Computed values

Calculations on cubic GaAs (gallium arsenide) [F-43m] (in tension along [210], other stresses relaxed) with DFT (r2SCAN) yield a volume strain ε_V in tension at ε = 1% of 0.5 %, a volume strain ε_V in tension at ε = 2.5% of 1.2 %, a volume strain ε_V in tension at ε = 5% of 2.5 %, a volume strain ε_V in tension at ε = 7.5% of 3.8 %, a volume strain ε_V in tension at ε = 10% of 5.1 % and a volume strain ε_V in tension at ε = 12.5% of 6.3 %.

With DFT (r2SCAN), we obtain for SrTiO3 [Pm-3m] (cubic perovskite structure, in shear on (110) along [001], other stresses relaxed) (remark: in r2SCAN the structure is unstable, or nearly so, even before it's strained) a change in volume when sheared to 42% strain of 7.6 %, a change in volume when sheared to 45.5% strain of 9.5 %, a change in volume when sheared to 49% strain of 11.5 % and a change in volume when sheared to 52.5% strain of 13.6 %.

Calculations on CoSi2 [Fm-3m] (fluorite-type structure, in shear on (001) along [100], other stresses relaxed) with DFT (r2SCAN) yield a change in volume when sheared to 1.4% strain of 0.0 %, a change in volume when sheared to 3.5% strain of 0.0 % and a change in volume when sheared to 7% strain of 0.1 %.

Calculations on cubic InP (indium phosphide) [F-43m] (in tension along [210], other stresses relaxed) with DFT (r2SCAN) yield a volume strain ε_V in tension at ε = 27.5% of 2.2 %.

Calculations on cubic TiN (titanium nitride) [Fm-3m] (in uniaxial strain normal to (110), lateral lattice held) with DFT (r2SCAN) (remark: run without spin, though a magnetic state lies lower at the highest stress; past the first instability in r2SCAN) yield a volume strain ε_V in tension at ε = 27% of 27.0 %, a volume strain ε_V in tension at ε = 30% of 30.0 %, a volume strain ε_V in tension at ε = 33% of 33.0 %, a volume strain ε_V in tension at ε = 36% of 36.0 % and a volume strain ε_V in tension at ε = 39% of 39.0 %.

With DFT (r2SCAN), we obtain for an ordered alloy with B substituting for 1 of 16 Si atoms in Si (silicon) [Fd-3m] (neutral Si15B cell of symmetry F-43m, in shear on (111) along [11-2], other stresses relaxed) a change in volume when sheared to 21% strain of -1.2 %, a change in volume when sheared to 24.5% strain of -1.8 %, a change in volume when sheared to 28% strain of -2.6 %, a change in volume when sheared to 31.5% strain of -3.4 %, a change in volume when sheared to 35% strain of -4.2 % and a change in volume when sheared to 38.5% strain of -5.2 %.

Calculations on hexagonal AlN (aluminum nitride) [P63mc] (wurtzite structure, in compression along [2-1-10], other stresses relaxed) with DFT (r2SCAN) (remark: past the first instability in r2SCAN) yield a ΔV/V_0 at a compressive strain of 28% of -21.6 %, a ΔV/V_0 at a compressive strain of 29% of -21.7 %, a ΔV/V_0 at a compressive strain of 29.5% of -21.3 % and a ΔV/V_0 at a compressive strain of 30% of -20.4 %.

With DFT (r2SCAN), we obtain for ZnO [P63mc] (wurtzite structure, in shear on (11-20) along [0001], other stresses relaxed) (remark: past the first instability in r2SCAN) a change in volume when sheared to 28% strain of -3.8 %, a change in volume when sheared to 29.4% strain of -4.3 %, a change in volume when sheared to 31.5% strain of -5.2 % and a change in volume when sheared to 35% strain of -9.9 %.

With DFT (r2SCAN), we obtain for Rh [Fm-3m] (under a constant hydrostatic pressure of 4 GPa, in tension along [100], other stresses relaxed, stress and strain counted from the hydrostatic state) (remark: run without spin, though a magnetic state lies lower at the highest stress; past the first instability in r2SCAN) a volume strain ε_V in tension at ε = 12.5% of 5.7 %, a volume strain ε_V in tension at ε = 15% of 6.8 %, a volume strain ε_V in tension at ε = 17.5% of 7.7 %, a volume strain ε_V in tension at ε = 20% of 8.8 %, a volume strain ε_V in tension at ε = 22.5% of 10.0 % and a volume strain ε_V in tension at ε = 25% of 11.3 %.

Calculations on LiTaO3 [R3c] (LiNbO3-type structure, in tension along [10-10], other stresses relaxed) with DFT (r2SCAN) yield a volume strain ε_V in tension at ε = 10% of 7.3 %.

With DFT (r2SCAN), we obtain for hexagonal SiC (silicon carbide) [P63mc] (4H polytype, in shear on (11-20) along [0001], other stresses relaxed) a change in volume when sheared to 21% strain of -0.3 %, a change in volume when sheared to 24.5% strain of -0.4 %, a change in volume when sheared to 28% strain of -0.5 % and a change in volume when sheared to 31.5% strain of -0.6 %.

Calculations on rhombohedral LiNbO3 (lithium niobate) [R3c] (LiNbO3-type structure, in shear on (0001) along [-1100], other stresses relaxed) with DFT (r2SCAN) yield a change in volume when sheared to 1.4% strain of 0.0 %, a change in volume when sheared to 3.5% strain of 0.1 %, a change in volume when sheared to 7% strain of 0.6 %, a change in volume when sheared to 10.5% strain of 1.3 %, a change in volume when sheared to 14% strain of 2.3 % and a change in volume when sheared to 17.5% strain of 3.7 %.